Relaxed structures from a DFT study of interstitial O near the interface of Al2O3 on cation-terminated In0.5Ga0.5As(001)

They can include metastable forms and reference structures, such as a clean host or a free molecule. Learned potentials proposed many of the starting structures, and made any amorphous part.

A periodic cell (Al58As48Ga28H2In28O99, charge -1, net moment 1 μB), relaxed in r2SCAN:
263
Lattice="11.849 0 0 0 11.7451 0 0.4268 0.5867 31.418" pbc="T T T"
Ga 9.022 3.232 0.143
In 6.248 5.784 0.075
O 4.977 7.533 0.118
O 7.648 10.438 0.07
Ga 2.546 3.295 0.241
In 11.672 6.362 0.309
Ga 8.569 8.854 0.322
In 6.105 0.077 0.441
Ga 3.608 8.631 0.673
As 4.303 4.602 1.567
As 7.639 1.791 1.663
As 10.276 4.679 1.732
As 1.691 7.542 1.719
As 1.603 1.559 1.79
As 10.497 10.803 1.763
As 7.509 7.323 1.864
As 4.394 10.57 1.926
In 11.881 3.145 3.142
In 5.921 3.203 3.091
In 0.083 9.115 3.138
Ga 8.987 0.321 3.199
Ga 3.078 6.07 3.15
In 6.017 8.984 3.248
Ga 2.981 0.237 3.341
Ga 8.977 6.06 3.295
As 1.687 4.601 4.617
As 7.644 10.515 4.64
As 4.423 1.723 4.688
As 10.295 1.771 4.723
As 7.536 4.603 4.688
As 4.358 7.565 4.699
As 10.378 7.592 4.658
As 1.642 10.487 4.757
In 6.023 0.215 6.123
Ga 3.042 3.183 6.131
In 0.118 6.1 6.107
In 5.989 6.12 6.147
Ga 8.997 9.059 6.117
In 11.895 0.268 6.159
Ga 8.913 3.193 6.176
Ga 3.028 9.03 6.18
As 1.672 1.732 7.62
As 7.581 1.7 7.645
As 4.392 4.649 7.623
As 10.325 4.666 7.602
As 1.665 7.573 7.644
As 7.604 7.61 7.6
As 4.403 10.522 7.62
As 10.316 10.525 7.631
Ga 8.96 0.244 9.099
Ga 3.039 0.259 9.074
In 5.994 3.196 9.098
In 11.913 3.196 9.09
Ga 3.041 6.115 9.085
Ga 8.974 6.146 9.06
In 6 9.061 9.092
In 11.907 9.054 9.094
As 7.61 4.693 10.547
As 1.653 10.548 10.545
As 4.392 1.732 10.564
As 10.329 1.715 10.575
As 1.65 4.693 10.561
As 4.412 7.564 10.565
As 10.326 7.576 10.58
As 7.596 10.527 10.574
In 6.037 0.305 12.028
Ga 3.019 3.227 11.992
Ga 8.98 3.233 12.008
Ga 3.002 9.042 11.964
Ga 8.949 9.039 12.027
In 11.926 0.254 12.07
In 6.039 6.144 12.073
In 11.932 6.143 12.089
As 4.385 10.511 13.363
As 1.643 1.826 13.486
As 7.617 1.821 13.494
As 4.4 4.66 13.488
As 10.3 10.489 13.499
As 10.347 4.648 13.555
As 7.639 7.595 13.585
As 1.658 7.657 13.553
Ga 3.066 0.285 14.751
Ga 8.983 0.305 14.893
Ga 3.046 6.136 14.936
In 5.981 9.156 14.908
In 5.958 3.207 15.017
In 11.929 3.234 15.115
Ga 9.006 6.078 15.073
In 11.799 9.009 15.074
As 1.595 10.729 16.216
As 4.489 1.482 16.34
As 7.459 10.783 16.322
As 4.486 7.585 16.391
As 10.361 1.599 16.499
As 7.631 4.564 16.538
As 1.759 4.741 16.499
As 10.367 7.459 16.696
Ga 2.887 9.082 17.418
Ga 8.759 9.146 17.533
Ga 3.072 2.941 17.63
In 6.424 6.489 17.8
In 0.422 0.521 18.035
Ga 8.88 2.842 18.014
O 1.503 8.046 18.167
In 6.096 0.424 18.299
In 0.48 6.226 18.327
O 7.386 8.198 18.434
O 1.613 2.171 18.583
O 7.868 1.518 18.943
O 4.356 3.365 18.926
H 9.658 3.738 19.013
O 2.822 10.053 19.091
O 8.768 10.2 19.154
O 3.391 6.054 19.493
O 4.343 0.737 19.59
Al 1.356 9.026 19.609
O 5.746 10.289 19.69
O 0.734 4.677 19.781
Al 4.603 4.871 19.776
O 6.099 5.862 19.787
Al 7.244 9.34 19.808
O 11.516 9.394 19.895
O 11.669 11.821 19.962
Al 1.161 3.002 20.076
Al 4.053 10.825 20.146
Al 10.208 10.697 20.168
O 11.803 7.017 20.507
Al 4.394 2.277 20.577
Al 8.041 1.5 20.773
O 11.482 2.554 20.828
O 6.298 2.218 20.907
Al 3.119 6.845 20.98
O 2.28 8.351 20.955
O 9.606 0.537 21.143
O 2.629 2.974 21.067
O 7.226 8.257 21.249
Al 0.47 5.562 21.276
O 4.795 4.05 21.352
Al 6.241 6.745 21.356
Al 11.033 8.404 21.4
O 8.587 3.134 21.507
O 9.602 9.618 21.473
Al 11.449 0.902 21.668
O 3.217 10.655 21.78
Al 6.734 3.729 21.913
O 4.585 6.952 21.948
O 7.373 11.941 21.936
Al 10.315 3.326 21.965
O 2.155 5.697 21.986
O 4.315 1.223 22.172
O 10.964 4.953 22.246
O 1.277 0.964 22.389
Al 3.092 4.104 22.429
O 6.965 5.485 22.369
O 9.913 7.446 22.494
Al 2.199 9.288 22.474
Al 6.001 1.118 22.602
Al 8.521 8.611 22.579
O 0.381 9.095 22.594
Al 9.029 11.503 22.837
Al 2.884 12.119 22.845
O 10.912 11.47 23.049
O 11.036 2.328 23.25
O 6.543 2.73 23.355
Al 10.301 6.087 23.519
O 1.624 3.774 23.582
O 3.001 8.165 23.604
O 4.218 4.774 23.651
Al 1.061 2.083 23.817
Al 3.871 6.591 23.762
O 8.622 10.008 23.76
O 7.665 7.75 23.931
Al 11.88 10.3 23.893
O 8.855 1.192 23.957
Al 7.283 6.046 24.073
O 1.905 10.409 24.057
O 2.797 1.365 24.347
O 8.971 5.231 24.255
O 6.156 0.504 24.365
O 11.816 6.402 24.389
Al 7.345 1.801 24.596
O 5.391 6.816 24.65
Al 1.226 5.154 24.686
Al 10.324 1.678 24.931
Al 2.541 9.03 25.087
Al 5.081 4.679 25.204
O 6.839 4.791 25.249
O 2.704 5.958 25.177
Al 8.291 8.998 25.229
O 12.1 1.428 25.254
O 11.111 9.664 25.341
O 6.436 9.638 25.445
O 9.611 7.597 25.543
O 10.267 3.392 25.733
Al 8.565 4.157 25.706
Al 11.53 7.843 25.675
Al 5.562 8.167 25.812
Al 5.988 11.289 25.841
Al 3.635 1.559 25.89
O 4.61 3.1 25.95
O 7.845 2.529 26.07
O 1.361 8.307 26.078
O 3.897 8.712 26.17
O 9.74 0.499 26.3
O 1.073 4.374 26.273
O 4.474 11.867 26.518
O 4.61 5.468 26.848
Al 0.685 1.151 26.928
Al 2.695 5.188 26.937
O 8.713 9.628 26.888
Al 10.38 10.541 26.894
Al 9.549 6.64 27.029
O 11.306 6.621 27.013
O 6.744 7.512 27.005
O 2.34 1.671 27.116
Al 11.434 3.759 27.057
O 6.816 12.104 27.191
Al 8.382 1.22 27.346
O 8.834 5.044 27.253
O 12.096 11.305 27.312
Al 2.845 8.155 27.621
Al 4.889 3.8 27.703
O 11.446 2.19 27.879
O 2.099 6.536 27.931
Al 5.751 6.418 28.09
O 3.138 3.956 28.183
Al 7.819 8.589 28.258
Al 5.342 0.582 28.377
O 6.339 4.665 28.4
Al 0.446 6.279 28.394
O 10.988 9.498 28.393
O 2.138 9.572 28.375
O 4.91 2.27 28.467
O 8.79 2.643 28.542
O 9.161 7.388 28.514
O 4.41 7.65 28.513
O 11.796 4.606 28.633
Al 3.045 2.145 28.746
Al 8.06 4.258 28.743
O 8.982 11.977 28.772
O 6.516 9.709 28.861
Al 12.232 10.615 28.952
O 3.638 12.138 29.114
Al 10.238 1.566 29.193
O 6.62 7.132 29.536
Al 2.951 10.616 29.507
Al 10.302 8.369 29.55
Al 7.782 10.948 29.643
O 11.717 7.183 29.721
Al 5.393 8.569 29.747
O 8.728 9.346 29.802
O 11.306 12.025 29.795
O 6.406 12.14 29.823
O 1.638 2.275 29.876
Al 0.503 3.628 30.007
O 4.159 9.756 30.327
O 8.302 4.748 30.446
O 1.49 10.785 30.433
O 10.768 2.856 30.553
H 3.994 3.28 30.645
O 1.387 4.73 31.096
In 0.758 0.782 31.311
O 10.614 8.635 31.352

A periodic cell (Al58As48Ga28H2In28O99), relaxed in r2SCAN:
263
Lattice="11.849 0 0 0 11.7451 0 0.4268 0.5867 31.418" pbc="T T T"
In 6.281 5.777 0.035
Ga 9.04 3.227 0.124
Ga 2.691 3.558 0.062
O 4.984 7.523 0.103
O 7.653 10.433 0.075
Ga 8.47 8.803 0.278
In 11.576 6.55 0.355
In 6.116 0.075 0.452
Ga 3.636 8.642 0.664
As 4.302 4.65 1.568
As 7.677 1.786 1.66
As 10.289 4.708 1.694
As 1.697 7.592 1.72
As 7.474 7.297 1.869
As 4.372 10.592 1.929
As 10.925 11.193 2.003
As 1.052 1.049 2.117
In 5.92 3.157 3.081
In 11.838 3.223 3.205
Ga 3.049 6.113 3.165
In 0.156 9.132 3.239
Ga 9.058 0.436 3.292
Ga 8.97 6.046 3.29
In 6.018 9.019 3.253
Ga 2.92 0.096 3.471
As 1.709 4.615 4.625
As 10.362 7.6 4.642
As 7.692 10.539 4.612
As 4.38 1.701 4.662
As 7.514 4.598 4.681
As 4.375 7.574 4.706
As 10.292 1.87 4.841
As 1.659 10.401 4.948
In 6.029 0.22 6.104
In 0.11 6.114 6.113
Ga 8.997 9.069 6.13
In 11.891 0.291 6.216
Ga 3.053 3.177 6.151
In 5.993 6.121 6.16
Ga 8.871 3.245 6.252
Ga 3.08 8.967 6.293
As 1.685 1.746 7.645
As 4.398 4.647 7.63
As 10.323 4.7 7.63
As 7.607 7.618 7.603
As 4.445 10.525 7.646
As 10.31 10.525 7.648
As 7.557 1.699 7.663
As 1.663 7.534 7.69
Ga 8.951 0.244 9.117
Ga 3.056 0.26 9.092
In 5.986 3.197 9.127
In 11.911 3.208 9.109
Ga 3.043 6.085 9.122
Ga 8.978 6.171 9.088
In 6.022 9.062 9.126
In 11.91 9.057 9.113
As 1.662 10.55 10.547
As 4.393 1.73 10.586
As 10.328 1.716 10.576
As 1.65 4.682 10.589
As 7.613 4.7 10.551
As 4.418 7.558 10.57
As 10.331 7.588 10.601
As 7.606 10.53 10.599
In 6.042 0.305 12.049
Ga 3.018 3.218 12.017
Ga 8.981 3.237 12.014
Ga 3.007 9.037 11.969
In 11.93 0.255 12.074
In 6.043 6.143 12.088
In 11.934 6.145 12.108
Ga 8.957 9.044 12.052
As 4.387 10.505 13.366
As 1.641 1.82 13.496
As 7.623 1.825 13.499
As 4.404 4.657 13.494
As 10.31 10.494 13.509
As 10.348 4.645 13.558
As 7.643 7.594 13.592
As 1.663 7.659 13.559
Ga 3.068 0.279 14.753
Ga 8.989 0.308 14.898
Ga 3.05 6.134 14.94
In 5.982 9.153 14.913
In 5.961 3.206 15.023
In 11.929 3.232 15.122
Ga 9.009 6.075 15.077
In 11.804 9.008 15.082
As 1.601 10.723 16.216
As 4.492 1.477 16.336
As 7.462 10.783 16.317
As 4.491 7.579 16.391
As 10.364 1.596 16.502
As 7.638 4.56 16.538
As 1.762 4.738 16.496
As 10.369 7.455 16.695
Ga 2.893 9.076 17.415
Ga 8.761 9.143 17.526
Ga 3.074 2.936 17.623
In 6.43 6.484 17.796
In 0.428 0.514 18.029
Ga 8.884 2.841 18.014
O 1.506 8.041 18.157
In 6.099 0.421 18.293
In 0.482 6.223 18.32
O 7.388 8.195 18.426
O 1.616 2.166 18.576
O 7.869 1.517 18.937
O 4.358 3.361 18.92
H 9.66 3.738 19.014
O 2.823 10.05 19.084
O 8.767 10.198 19.145
O 3.394 6.052 19.483
O 4.345 0.735 19.583
Al 1.356 9.023 19.598
O 5.748 10.287 19.683
O 0.738 4.674 19.774
Al 4.605 4.869 19.766
O 6.102 5.858 19.782
Al 7.244 9.336 19.798
O 11.514 9.387 19.879
O 11.67 11.814 19.955
Al 1.163 2.999 20.067
Al 4.055 10.822 20.136
Al 10.208 10.691 20.155
O 11.805 7.013 20.498
Al 4.396 2.276 20.566
Al 8.042 1.5 20.764
O 11.483 2.55 20.819
O 6.3 2.218 20.901
O 2.281 8.349 20.944
Al 3.122 6.844 20.968
O 9.606 0.535 21.134
O 2.628 2.971 21.061
O 7.227 8.255 21.241
O 4.795 4.05 21.345
Al 0.476 5.559 21.266
Al 6.243 6.744 21.347
Al 11.033 8.398 21.386
O 8.588 3.134 21.499
O 9.605 9.613 21.462
Al 11.449 0.896 21.648
O 3.217 10.655 21.773
Al 6.736 3.731 21.901
O 4.587 6.952 21.942
O 7.376 11.946 21.936
Al 10.317 3.326 21.95
O 2.16 5.697 21.981
O 4.317 1.227 22.163
O 10.97 4.951 22.237
O 1.274 0.963 22.376
Al 3.095 4.102 22.418
O 6.967 5.485 22.363
O 9.916 7.444 22.491
Al 2.199 9.285 22.461
Al 6.002 1.125 22.592
Al 8.523 8.608 22.565
O 0.381 9.093 22.576
Al 9.029 11.507 22.827
Al 2.886 12.124 22.823
O 10.911 11.474 23.042
O 11.034 2.337 23.244
O 6.545 2.737 23.348
Al 10.308 6.08 23.507
O 1.627 3.775 23.581
O 4.214 4.773 23.645
O 2.992 8.157 23.594
Al 3.868 6.588 23.744
O 8.623 10.008 23.746
Al 1.057 2.086 23.797
O 7.66 7.75 23.924
Al 11.88 10.296 23.87
O 8.857 1.191 23.959
O 1.899 10.401 24.049
Al 7.289 6.043 24.062
O 2.798 1.361 24.331
O 8.974 5.231 24.251
O 6.152 0.517 24.364
O 11.816 6.392 24.395
Al 7.347 1.809 24.586
O 5.382 6.806 24.647
Al 1.234 5.148 24.689
Al 10.328 1.69 24.917
Al 2.534 9.027 25.071
O 12.102 1.443 25.241
Al 5.077 4.695 25.197
O 2.711 5.952 25.188
Al 8.289 8.998 25.206
O 6.838 4.797 25.251
O 11.117 9.654 25.32
O 6.434 9.644 25.431
O 9.61 7.6 25.54
O 10.268 3.399 25.737
Al 8.565 4.161 25.7
Al 11.532 7.834 25.667
Al 5.559 8.172 25.787
Al 5.992 11.295 25.832
Al 3.642 1.561 25.861
O 4.604 3.11 25.955
O 7.843 2.532 26.068
O 1.368 8.292 26.078
O 3.895 8.715 26.153
O 9.75 0.508 26.304
O 1.083 4.372 26.286
O 4.481 11.879 26.519
Al 10.389 10.542 26.848
Al 0.69 1.157 26.905
Al 2.693 5.184 26.949
O 4.607 5.464 26.855
O 8.708 9.643 26.862
Al 9.546 6.645 27.02
O 11.303 6.623 27.021
O 6.736 7.522 26.99
O 2.348 1.685 27.09
Al 11.436 3.77 27.058
O 8.832 5.051 27.25
O 6.82 12.102 27.194
Al 8.383 1.227 27.336
O 12.12 11.297 27.258
Al 2.835 8.14 27.584
Al 4.902 3.797 27.697
O 11.463 2.198 27.875
O 2.091 6.53 27.95
Al 5.748 6.419 28.068
O 3.155 3.967 28.233
Al 7.81 8.613 28.207
O 10.985 9.494 28.344
O 2.134 9.563 28.34
Al 5.344 0.578 28.365
O 6.342 4.663 28.401
Al 0.433 6.298 28.413
O 4.914 2.269 28.479
O 8.807 2.655 28.536
O 9.146 7.405 28.497
O 4.402 7.647 28.497
O 11.801 4.617 28.649
Al 3.056 2.128 28.706
Al 8.065 4.263 28.731
O 6.503 9.715 28.842
O 8.964 11.997 28.782
Al 0.416 10.575 28.877
O 3.63 12.127 29.094
Al 10.244 1.558 29.168
O 6.613 7.126 29.518
Al 10.283 8.399 29.517
Al 2.966 10.591 29.471
Al 7.767 10.962 29.632
O 11.692 7.211 29.737
Al 5.391 8.562 29.725
O 11.318 11.996 29.721
O 1.654 2.27 29.833
O 8.706 9.357 29.771
O 6.387 12.137 29.836
Al 0.519 3.618 29.993
O 4.166 9.751 30.316
O 8.303 4.752 30.443
O 1.496 10.736 30.389
O 10.793 2.841 30.549
H 3.913 2.954 30.884
In 0.823 0.779 31.144
O 1.445 4.688 31.095
O 10.581 8.726 31.336

A periodic cell (Al58As48Ga28H2In28O99), relaxed in r2SCAN:
263
Lattice="11.849 0 0 0 11.7451 0 0.4268 0.5867 31.418" pbc="T T T"
In 6.41 5.665 0.024
O 1.802 10.157 0.08
Ga 9.059 3.309 0.221
In 11.489 6.614 0.247
O 7.804 10.485 0.2
Ga 2.639 3.34 0.284
In 6.128 0.035 0.485
O 10.586 11.518 0.483
Ga 3.089 9.109 0.829
Ga 8.821 9.092 0.891
As 4.362 4.729 1.558
As 7.642 1.831 1.655
As 10.303 4.795 1.73
As 1.668 1.631 1.817
As 1.648 7.434 1.791
As 7.424 7.368 1.834
As 10.297 10.647 1.993
As 4.484 10.613 2.068
In 0.069 3.197 3.123
In 5.941 3.276 3.099
Ga 3.102 6.063 3.236
In 0.241 9.13 3.218
Ga 8.929 0.421 3.309
Ga 8.91 6.105 3.308
Ga 3.035 0.372 3.384
In 6.02 8.975 3.382
As 10.345 7.675 4.635
As 4.472 1.816 4.737
As 10.312 1.857 4.737
As 1.681 4.625 4.665
As 7.54 4.638 4.723
As 7.629 10.56 4.719
As 4.33 7.585 4.773
As 1.717 10.578 4.797
In 0.092 6.17 6.1
In 6.018 0.274 6.19
In 11.898 0.317 6.169
Ga 3.046 3.224 6.183
Ga 8.936 3.247 6.217
In 5.991 6.142 6.2
Ga 3.031 9.092 6.248
Ga 9.004 9.101 6.168
As 1.681 1.757 7.644
As 10.344 4.718 7.623
As 7.612 7.641 7.626
As 10.337 10.566 7.648
As 7.608 1.743 7.674
As 4.397 4.676 7.665
As 1.656 7.607 7.657
As 4.418 10.562 7.672
Ga 3.039 0.287 9.112
Ga 8.978 0.275 9.123
In 6.006 3.22 9.132
In 11.925 3.23 9.106
Ga 3.038 6.147 9.105
Ga 8.984 6.175 9.086
In 6.014 9.088 9.127
In 11.912 9.085 9.119
As 4.404 1.75 10.584
As 10.348 1.741 10.587
As 1.663 4.716 10.574
As 7.625 4.716 10.563
As 4.42 7.583 10.576
As 10.338 7.599 10.595
As 1.66 10.566 10.566
As 7.618 10.55 10.589
In 6.05 0.315 12.041
Ga 3.029 3.243 12.004
Ga 8.991 3.248 12.019
Ga 3.009 9.051 11.976
Ga 8.962 9.054 12.042
In 11.933 0.27 12.085
In 6.046 6.158 12.084
In 11.939 6.153 12.101
As 4.397 10.514 13.362
As 1.655 1.835 13.49
As 7.633 1.829 13.497
As 4.417 4.663 13.493
As 10.314 10.498 13.506
As 10.362 4.649 13.561
As 7.656 7.599 13.585
As 1.672 7.657 13.557
Ga 3.076 0.285 14.742
Ga 8.994 0.309 14.894
Ga 3.059 6.13 14.935
In 5.992 9.152 14.899
In 5.97 3.203 15.018
In 11.932 3.222 15.121
Ga 9.023 6.078 15.072
In 11.806 8.999 15.07
As 1.612 10.713 16.195
As 4.502 1.47 16.332
As 7.467 10.779 16.305
As 4.51 7.569 16.375
As 10.372 1.584 16.512
As 7.655 4.545 16.53
As 1.782 4.713 16.488
As 10.388 7.442 16.686
Ga 2.915 9.068 17.384
Ga 8.772 9.127 17.488
Ga 3.08 2.909 17.629
In 6.43 6.451 17.784
In 0.439 0.477 18.021
Ga 8.885 2.828 18.017
O 1.543 8.012 18.12
In 6.099 0.404 18.28
In 0.521 6.19 18.304
O 7.392 8.174 18.375
O 1.627 2.122 18.58
O 7.86 1.505 18.94
O 4.36 3.327 18.933
H 9.648 3.714 19.036
O 2.831 10.042 19.062
O 8.763 10.183 19.111
O 3.379 6.008 19.489
O 4.359 0.709 19.603
Al 1.377 8.998 19.554
Al 7.242 9.306 19.745
O 5.748 10.259 19.662
O 0.735 4.612 19.756
Al 4.602 4.837 19.771
O 6.093 5.83 19.774
O 11.524 9.338 19.793
O 11.693 11.765 19.965
Al 1.17 2.949 20.07
Al 10.217 10.648 20.116
Al 4.062 10.794 20.128
O 11.824 6.955 20.446
Al 4.398 2.248 20.579
Al 8.036 1.481 20.761
O 11.496 2.498 20.846
O 6.296 2.209 20.916
O 2.304 8.318 20.901
Al 3.12 6.803 20.975
O 9.604 0.495 21.123
O 2.628 2.92 21.07
Al 0.478 5.506 21.238
O 7.231 8.216 21.178
Al 6.237 6.715 21.339
Al 11.042 8.339 21.303
O 4.774 4.029 21.363
O 9.637 9.536 21.385
O 8.595 3.095 21.523
Al 11.469 0.84 21.638
O 3.224 10.626 21.773
Al 6.74 3.698 21.919
O 7.374 11.949 21.95
Al 10.326 3.278 21.969
O 2.147 5.652 21.975
O 4.583 6.909 21.952
O 4.318 1.206 22.197
O 10.979 4.908 22.226
O 1.275 0.931 22.424
Al 3.102 4.069 22.415
O 6.953 5.448 22.356
O 9.94 7.394 22.446
Al 2.201 9.243 22.42
Al 8.541 8.563 22.472
O 0.384 9.061 22.473
Al 6 1.097 22.631
Al 9.015 11.522 22.821
Al 2.892 12.086 22.842
O 10.902 11.455 23.038
O 11.046 2.339 23.298
O 6.534 2.711 23.377
Al 10.287 6.03 23.476
O 1.658 3.736 23.588
O 2.931 8.086 23.57
O 8.595 9.981 23.643
O 4.206 4.726 23.686
Al 1.081 2.059 23.849
Al 3.879 6.55 23.781
O 7.665 7.706 23.809
Al 11.852 10.214 23.78
O 8.873 1.185 23.982
O 1.845 10.326 24.021
Al 7.238 6.026 24.056
O 8.956 5.197 24.245
O 6.191 0.474 24.406
O 2.807 1.246 24.399
O 11.783 6.351 24.406
Al 7.355 1.789 24.614
O 5.398 6.831 24.639
Al 1.245 5.128 24.672
Al 10.347 1.725 24.937
Al 2.452 8.958 25.033
Al 8.228 8.952 25.069
Al 5.083 4.509 25.206
O 6.821 4.76 25.24
O 2.686 5.972 25.197
O 11.031 9.518 25.162
O 12.12 1.59 25.352
O 6.412 9.562 25.369
O 9.501 7.568 25.538
Al 11.432 7.757 25.648
Al 8.55 4.176 25.722
O 10.248 3.405 25.827
Al 5.485 8.151 25.827
Al 3.689 1.397 25.931
Al 6.099 11.221 25.879
O 4.66 2.939 25.966
O 7.859 2.529 26.085
O 1.28 8.31 26.147
O 3.802 8.692 26.113
O 1.122 4.301 26.248
O 9.775 0.517 26.309
Al 10.333 10.501 26.635
O 4.587 11.753 26.586
O 8.642 9.724 26.661
O 4.59 5.307 26.822
O 12.133 11.126 26.835
Al 0.723 1.032 26.961
Al 11.529 3.676 27.038
Al 2.688 5.068 26.968
O 11.173 6.588 27.025
O 6.65 7.478 27.036
Al 9.405 6.694 27.057
O 2.398 1.464 27.179
O 6.978 12.036 27.231
Al 8.453 1.262 27.342
O 8.704 5.102 27.267
Al 2.735 8.001 27.491
Al 4.89 3.638 27.734
O 1.99 6.416 27.906
O 11.508 2.106 27.951
Al 7.672 8.894 28.025
Al 5.654 6.345 28.076
O 10.904 9.468 28.143
O 3.151 3.8 28.188
O 4.261 7.497 28.317
Al 0.635 10.189 28.259
Al 12.181 6.26 28.397
O 6.074 9.737 28.409
Al 5.431 12.053 28.428
O 4.958 2.072 28.476
O 8.74 2.768 28.526
O 6.259 4.642 28.495
O 8.914 7.514 28.476
O 2.164 9.332 28.527
O 11.825 4.547 28.623
Al 3.118 1.937 28.791
Al 7.993 4.352 28.751
O 9.346 12.213 28.955
Al 10.201 1.977 29.185
O 3.757 11.92 29.263
Al 10.063 8.538 29.435
Al 5.157 8.604 29.371
O 8.542 9.615 29.437
O 1.065 11.407 29.405
O 11.549 7.262 29.641
O 6.22 7.18 29.719
Al 2.752 10.573 29.767
O 6.608 12.067 29.849
O 1.718 2.263 29.915
Al 8.187 11.235 29.858
Al 0.639 3.662 30.035
O 10.81 2.973 30.54
O 8.288 4.829 30.472
O 4.101 9.394 30.493
H 4.095 3.306 30.699
O 1.488 4.753 31.103
O 10.401 8.751 31.202
In 1.084 0.711 31.28
